Calculated properties

Within HSE06 ΔSCF on r2SCAN geometries, a Zn atom (neighbours O at 1.98, 2.07, 2.08 and 2.15 Å; H at 1.75 Å; nearest metal In at 2.97 Å; 1.75 Å from the defect) at an O vacancy holding two H (charge 0; as two H on metals; the missing O was bonded to 2 In and 1 Ga; nearest metals Ga at 1.8 Å, In at 2.1 Å, Zn at 3.0 Å, In at 3.2 Å and Zn at 3.4 Å) in amorphous In-Ga-Zn oxide (In:Ga:Zn = 5:1:6) (remark: not checked against measurements; a learned potential made the glass; includes a lasting rearrangement of the glass) is found to have a Zn 2p core-level binding energy shift relative to the Zn average in the defect-free film of -0.06 eV.

an isolated pair of neutral B and Lu atoms (lowest electronic state found, classical scattering by the repulsive part of the potential, B striking Lu at rest, by laboratory energy) was studied in scalar-relativistic r2SCAN (remark: not checked against measurements), where its nuclear stopping cross section at 106 eV equals 28.6 eV Å², its nuclear stopping cross section at 319 eV equals 50.2 eV Å², its nuclear stopping cross section at 1062 eV equals 80.4 eV Å² and its nuclear stopping cross section at 3185 eV equals 110 eV Å².

the aqueous conversion of [Al(C5H9NO2)(OH)(H2O)4]²⁺ (octahedral, singlet, ligand bound by 1 carboxyl O, protonated at amine N) to [Al(C5H8NO2)(H2O)4]²⁺ (octahedral, singlet, ligand bound by 1 amine N and 1 carboxyl O) (balanced by liquid water; ligand, in any protonation state: L-prolinate) was studied in r2SCAN-D4/SMD//B3LYP-D4 with no outer waters (remark: not checked against measurements), where its standard-state Gibbs free energy change (25 °C) equals 14.5 kJ mol⁻¹.

Within transition-state theory on r2SCAN+rVV10, the reaction HfCl4 → HfCl3* + Cl* at a full inhibitor layer of butanethiol (bound by BuSH → C4H9S* + ½ H2; 5.9 per nm²) on bare Mo(110) (1.54 nm² cell, gas at 10 Pa) (remark: not checked against measurements; from a constrained structure, not a true saddle; the inhibitors move aside, over an unknown barrier; the top may be a constrained point on the way into the layer; with estimated vibrations) is found to have a log10(A / s⁻¹) for the reaction from the adsorbed state at 250 °C of 12.8 and a log10 of the forward rate constant from the adsorbed state (s⁻¹) at 250 °C of -20.0.

Within ωB97M-V//ωB97X-D3(BJ), the gas-phase dissociative ionization e⁻ + Hf(OEt) → Hf⁺ + OEt + 2 e⁻ (remark: not checked against measurements; spin-contaminated; an atom's spin-orbit lowering may be too small; a structure keeps a stray imaginary mode) is found to have a thermochemical reaction threshold ΔE(0 K) of 11.59 eV.

Within PBEsol on r2SCAN+rVV10 geometries, a free-standing (001) slab of polar orthorhombic (Pca21) HfO₂ with 6 cation layers (polar axis along c, uptake of 1 HF per face per 26 Å² cell, face polarity as cut) (remark: not checked against measurements; the film left that phase as it relaxed, and what it became depends on the search; rough, as the bare film leaves this phase) is found to have a ΔE per adsorbed HF with respect to the clean film (negative when adsorption is favored) of -2.034 eV.

Sn₂Au₄K in I-4c2 (DFT-r2SCAN optimised crystal structure) was studied in r2SCAN + Boltzmann transport with a constant relaxation time (remark: this method missed its lab check on Hall coefficients for a constant mean free path), where its ordinary Hall effect (OHE) coefficient in a weak a-axis magnetic field at 295 K (negative for electrons) equals -4.21 ×10⁻¹⁰ m³/C, its initial slope dρ_H/dB of the ordinary Hall resistivity at 295 K for B ∥ c (negative if electron-like) equals 11.5 ×10⁻¹⁰ m³/C and its directional mean of the ordinary Hall coefficient for ωcτ ≪ 1 at 295 K (RH < 0 for electrons) equals 1.02 ×10⁻¹⁰ m³/C.

Within HSE06-D3(BJ)//r2SCAN+rVV10 with a CCSD(T) cluster correction, the reaction SiH3CH3(g) → SiH2CH3* + H* (dissociative adsorption) at the two atoms of one dimer (bare Si and bare Si) on Si(001)-(2×1):H surface, apart from the reacting sites (2.36 nm² surface cell) (remark: not checked against measurements) is found to have an E_ads of the unreacted molecule (negative = bound) of -0.42 eV and an E(product) − E(separated reactants) of -2.41 eV.

molybdenum replacing one aluminum atom in the outermost layer of the (111) surface of Al₃Sc terminated by aluminum and scandium was studied in r2SCAN+rVV10 on rescaled rev-vdW-DF2 geometries (remark: the same calculation in rev-vdW-DF2 missed its lab check on pure metals), where its substitution energy E_sub (Mo on the Al site, elemental solid reference states) equals 1.77 eV and its segregation energy ΔE_seg referenced to a like site 4.9 Å beneath the surface (negative values favour this site) equals 0.66 eV.

Within optB88-vdW//rev-vdW-DF2, SiO* dissociation to O* and Si* on the Al/Ir-terminated IrAl(110) surface (remark: not checked against measurements; a pose that displaces a surface atom is lower) is found to have a reaction energy relative to isolated adsorbed species, without coadsorbate interactions of 0.16 eV.

Within LAK with a full core hole on r2SCAN geometries, an O atom (neighbours Zn at 1.82 Å (which has 4 O), Zn at 1.89 Å (4 O), Zn at 1.91 Å (4 O); 2.63 Å from the defect) at an O vacancy (charge +2; the missing O was bonded to 1 Ga and 2 Zn; nearest metals Zn at 1.9 Å, Ga at 2.4 Å, Zn at 2.5 Å, Ga at 2.8 Å and Zn at 3.6 Å) in amorphous In-Ga-Zn oxide (In:Ga:Zn = 1:3:6) (1 eV broadening, energy scale calibrated to ZnO's measured peak) (remark: such values missed their lab check; a learned potential made the glass) is found to have an O K-edge XAS peak position (5th of 5 peaks) of 542.9 eV.

Within rev-vdW-DF2, cyclo[C(CHCH₃)CHCHCHCH]_ad + O_ad → cyclo[C(CHCH₂)CHCHCHCH]_ad + OH_ad on the (111) surface of Ni is found to have a length of the breaking C-H bond in the transition state of 1.45 Å, a forming H-O bond distance at the TS of 1.28 Å, an imaginary frequency of the transition state (magnitude, rigid slab) of 1530 cm-1, a Bader charge on the adsorbate in the transition state (net) of -1.16 e and a ZPE(TS) − ZPE(reactant state) of -0.20 eV.